Computed values

Crystal; Space group; Theory; Result
Mn2GaC; R-3m; r²SCAN; "magnitude of the Ga quadrupole coupling constant 41.8 MHz; Ga NQR frequency ν_NQR (highest line) 20.9 MHz; EFG tensor eigenvalue Vzz for C 0.52 ×10²¹ V/m²; quadrupole asymmetry parameter for carbon 0.00"
hexagonal YCdIn; P6₃mc; r²SCAN; "magnitude of the In quadrupole coupling constant 107 MHz; In NQR frequency ν_NQR (highest line) 17.8 MHz"
InGeF5; C2/m; r2SCAN+rVV10; "magnitude of the Ge quadrupole coupling constant 47.0 MHz; Ge NQR frequency ν_NQR (highest line) 7.66 MHz"
tetragonal BiTaO₄; I4₁/a; r²SCAN; "magnitude of the Ta quadrupole coupling constant 1349 MHz; Ta NQR frequency ν_NQR (highest line) 289 MHz; EFG tensor eigenvalue Vzz for O -2.53 ×10²¹ V/m²; quadrupole asymmetry parameter for oxygen 0.27; magnitude of the O quadrupole coupling constant 1.57 MHz; O NQR frequency ν_NQR (highest line) 0.463 MHz"
orthorhombic TiNbAs; Pmmn; r²SCAN; "magnitude of the Nb quadrupole coupling constant 19.9 MHz; Nb NQR frequency ν_NQR (highest line) 3.29 MHz; EFG tensor eigenvalue Vzz for As -2.92 ×10²¹ V/m²; quadrupole asymmetry parameter for arsenic 0.83; magnitude of the As quadrupole coupling constant 21.9 MHz; As NQR frequency ν_NQR (highest line) 12.2 MHz"
hexagonal Na₂TaVSe₄; P6̄m2; r²SCAN; "magnitude of the Ta quadrupole coupling constant 762 MHz; Ta NQR frequency ν_NQR (highest line) 163 MHz; EFG tensor eigenvalue Vzz for V 3.34 ×10²¹ V/m²; quadrupole asymmetry parameter for vanadium 0.66; magnitude of the V quadrupole coupling constant 4.20 MHz; V NQR frequency ν_NQR (highest line) 0.858 MHz"
monoclinic Ca₂Ni₂Al₃; C2/m; r²SCAN; "magnitude of the Ni quadrupole coupling constant 12.8 MHz; Ni NQR frequency ν_NQR (highest line) 7.34 MHz"
tetragonal SrAu₄Zn₂; I4/mmm; r²SCAN; "magnitude of the Zn quadrupole coupling constant 0.907 MHz; Zn NQR frequency ν_NQR (highest line) 0.272 MHz"